Crystal; System; Method; Remark; Result
bare Ru(0001) surface; "reaction CoCp2 → C10H9Co* + H* (by C-H scission; CoCp2 = bis(cyclopentadienyl)cobalt) at a full inhibitor layer of acetic acid (bound by AcOH → C2H3O2* + ½ H2; 7.6 per nm²), 1.57 nm² periodic slab model"; r²SCAN+rVV10; "not checked against measurements; from a constrained structure, not a true saddle; the inhibitors move aside, over an unknown barrier"; "ETS relative to the separated reactants 5.06 eV; activation energy from the adsorbed state 5.43 eV; increase in TS energy caused by the inhibitor, relative to the uninhibited surface, each at its best site 6.68 eV"
0.50 ML O/W(110) in the (2×1) phase (3-fold hollow sites); reaction MoO2Cl2 → MoOCl2* + O*, 1.13 nm² periodic slab model; rev-vdW-DF2//r²SCAN+rVV10; "r2SCAN+rVV10 missed its lab check on barriers; a higher saddle may lie on the way; a structure isn't fully relaxed; the path was followed in a higher electronic state"; ETS relative to the separated reactants -1.81 eV
bare Cu(111) surface; "reaction TiI4 → TiI3* + I* at a full inhibitor layer of butanethiol (bound by BuSH → C4H9S* + ½ H2; 6.1 per nm²), less one molecule per cell,, 1.48 nm² periodic slab model"; rev-vdW-DF2//r²SCAN+rVV10; "not checked against measurements; an inhibitor lifts off the surface, over an unknown barrier; from a constrained structure, not a true saddle; includes a rearrangement of the surface; other bonds change too; the inhibitors move aside, over an unknown barrier; the top may be a constrained point on the way into the layer"; "ETS relative to the separated reactants 1.33 eV; increase in TS energy caused by the inhibitor, relative to the uninhibited surface, each at its best site 3.41 eV"
HfO₂(1̄11) (monoclinic, hydroxylated, terminal OH 2.3/nm², bridging OH 2.3/nm²); "reaction O-H* + HfCl4 → O-HfCl3* + HCl at a full inhibitor layer of butanethiol (bound by BuSH + OH* → C4H9S* + H2O; 3.8 per nm²), less one molecule per cell,, 1.31 nm² periodic slab model"; ωB97M-V//r²SCAN+rVV10; "not checked against measurements; from a constrained structure, not a true saddle"; "ETS relative to the separated reactants -1.40 eV; activation energy from the adsorbed state 0.82 eV; increase in TS energy caused by the inhibitor, relative to the uninhibited surface, each at its best site 1.20 eV"
amorphous Al2O3 with 7.2 OH per nm²; "reaction C10H23Si* + H2 → C10H24Si + H* at a full inhibitor layer of (dimethylamino)dimethyl(octyl)silane (bound by SiMe2(nOct)(NMe2) + H* → SiC10H23* + C2H7N; 2.7 per nm²), 1.11 nm² cell"; optB88-vdW//r²SCAN+rVV10; "r2SCAN+rVV10 missed its lab check on layers' densities and losses; a lower path may exist; crowded by its periodic images; one patch of a glass that a learned potential made; the slab has a lower form"; ETS relative to the separated reactants 2.29 eV
amorphous SiO₂ with 4.1 OH/nm²; "reaction O-H* + Ni(dmap)2 → O-Ni(dmap)* + Hdmap (Ni(dmap)2 = bis(1-dimethylamino-2-propoxo)nickel) at a full inhibitor layer of (dimethylamino)trimethylsilane (bound by SiMe3(NMe2) + H* → SiC3H9* + C2H7N; 2.8 per nm²), 1.45 nm² periodic slab model"; optB88-vdW//r²SCAN+rVV10; "not checked against measurements; from a constrained structure, not a true saddle; its electronic state is in doubt; one patch of a glass that a learned potential made; the slab has a lower form"; "ETS relative to the separated reactants 2.47 eV; increase in TS energy caused by the inhibitor, relative to the uninhibited surface, each at its best site 4.16 eV"
0.50 ML O/Mo(110) in the (2×1) phase (3-fold hollow sites); "reaction [C4H9S]* + Hf(NMe2)4 → NMe2* + [C4H9S]Hf(NMe2)3 (Hf(NMe2)4 = tetrakis(dimethylamido)hafnium) at a full inhibitor layer of butanethiol (bound by BuSH → C4H9S* + ½ H2; 5.0 per nm²), less one molecule per cell,, 1.82 nm² periodic slab model"; optB88-vdW//r²SCAN+rVV10; "not checked against measurements; a higher saddle may lie on the way; an inhibitor lifts off the surface, over an unknown barrier; from a constrained structure, not a true saddle; the reference layer relaxed to a lower form"; "ETS relative to the separated reactants 2.21 eV; activation energy from the adsorbed state 3.15 eV"
bare Ir(111); "reaction MoCl5 → MoCl4* + Cl* at a full inhibitor layer of aniline (bound by aniline → aniline*; 1.3 per nm²), less one molecule per cell,, 1.59 nm² cell"; rev-vdW-DF2//r²SCAN+rVV10; not checked against measurements; "ETS relative to the separated reactants -3.35 eV; activation energy from the adsorbed state 0.33 eV; increase in TS energy caused by the inhibitor, relative to the uninhibited surface, each at its best site -0.05 eV; reaction energy before product desorption, relative to the separated reactants -3.62 eV"
bare TiN(100); "reaction Ru(tmm)(CO)3 → Ru(tmm)(CO)2* + CO* (Ru(tmm)(CO)3 = tricarbonyl(trimethylenemethane)ruthenium) at a full inhibitor layer of p-toluidine (bound by toluidine → C7H8N* + ½ H2; 5.6 per nm²), less one molecule per cell,, 1.78 nm² cell"; optB88-vdW//r²SCAN+rVV10; "not checked against measurements; from a constrained structure, not a true saddle"; "ETS relative to the separated reactants 4.40 eV; increase in TS energy caused by the inhibitor, relative to the uninhibited surface, each at its best site 4.97 eV"